Computed values

r²SCAN ΔSCF on r²SCAN+rVV10 geometries gives a C atom (bonded to 2 H, C and Al; one of 3 alike) of intact adsorbed AlEt3 on CH3-functionalized a-SiO2 with 4.1 Si-CH3 sites per nm² (coverage 0.69 × 10¹⁴ cm⁻²) (remark: its lab check passed, but had no case like this; one small patch, and a learned potential made the glass; at best metastable, as a reacted form is lower) a C 1s binding energy (referenced to the vacuum level of the adsorbate-free surface, calibrated to one measured line) of 287.63 eV.
ωB97M-V//ωB97X-D3(BJ) gives the gas-phase dissociation HiPr-amd → (CH3)2CHNHC(CH3)NC(CH3)2 + H (parent molecule: N,N'-diisopropylacetamidine) (remark: not checked against measurements) a D_0 of 3.71 eV.
rev-vdW-DF2 on r²SCAN+rVV10 geometries gives an isolated Zr atom on suspended single-layer h-BN containing a hexavacancy (one hexagonal ring removed) (remark: the same calculation in r2SCAN+rVV10 missed its lab check) a binding strength at the deepest site, measured from the isolated atom (positive if bound) of 8.24 eV and an energy of the lowest-energy site referenced to the adatom on the pristine sheet of -7.16 eV.
HSE06 (relaxed in HSE06) gives V_O defect in amorphous InGaZnO4 with a low density of 5.53 g/cm³ (remark: a learned potential made the glass; probably too shallow; leaves out levels buried in the valence band; some of its traps are shallow in r2SCAN, and may ionise in a larger cell) a site-to-site standard deviation of the filled Kohn-Sham defect level, q = 0 of 0.30 eV.
r²SCAN+rVV10 predicts that the reaction C6H4N3* + H2O → benzotriazole + OH* at a full inhibitor layer of benzotriazole (bound by benzotriazole → C6H4N3* + ½ H2; 4.7 per nm²) on clean (111) surface of copper (1.48 nm² supercell) has a dTS(H–N) of the bond formed in the reaction of 1.20 angstrom, a dTS(O–H) of the bond cleaved in the reaction of 1.28 angstrom, a smallest of the 3 scissile nitrogen–copper bond distances at the transition state of 1.95 angstrom, a longest of the 3 scissile N–Cu bond lengths in the TS geometry of 2.61 angstrom, a lower bound on the imaginary frequency of the transition state of 738 cm-1 and a ΔE_ZPE of the transition state with respect to the isolated reactants of 0.01 eV.
HSE06+rVV10 on r²SCAN+rVV10 geometries gives one copper atom on an unsupported 1H-phase WSe2 monolayer with one selenium vacancy on the upper side (remark: the same calculation in r2SCAN+rVV10 missed its lab check) a binding strength at the deepest site, measured from the isolated atom (positive if bound) of 2.98 eV and an energy of the lowest-energy site referenced to the adatom on the pristine sheet of -2.06 eV.
r2SCAN meta-GGA predicts that Al6Re (Cmcm) (axes b < a < c) has a unit-cell edge length a of 7.590 angstrom, a length of lattice vector b of 6.573 angstrom and a cell parameter along the c axis of 8.999 angstrom.
PBEsol on rescaled r²SCAN geometries gives a free-standing 0.73 nm thick (111) film of Mo (Im-3m) (8 atomic layers) a DOS at EF of 0.937 states/(eV atom).
RPBE//rev-vdW-DF2 gives Ti(HN(CH3)2)(NH2)(ad) → Ti(NH2)(ad) + HN(CH3)2(ad) on TiN(100) (N/Ti termination) an intrinsic activation energy of the surface step, from the adsorbed reactant of 1.01 eV.
ωB97M-V//ωB97X-D3(BJ) predicts that the reaction AlCl2(NH2)⁺(g) → AlCl(NH2)⁺(g) + Cl(g) (remark: not checked against measurements) has a ΔE of dissociation at 0 K of 2.43 eV.
RPBE//rev-vdW-DF2 predicts that CH3CH(CH3)NCCHNC(CH3)CH3 on Co/Si-terminated CoSi(100) (remark: the same calculation in rev-vdW-DF2 missed its lab check on binding energies) has a Gibbs free energy change on adsorption (harmonic) at 200 °C and 10 Pa of 0.55 eV, a Gibbs free energy change on adsorption (harmonic) at 300 °C and 10 Pa of 0.91 eV and a Gibbs free energy change on adsorption (harmonic) at 400 °C and 10 Pa of 1.26 eV.
DFT (PBEsol) predicts that the Σ83 (735)[11-2] symmetric tilt grain boundary in diamond-cubic Si (remark: not checked against measurements; the cut leaves faces that lie above the crystal's plain ones) has a W_sep of 2.44 J m-2.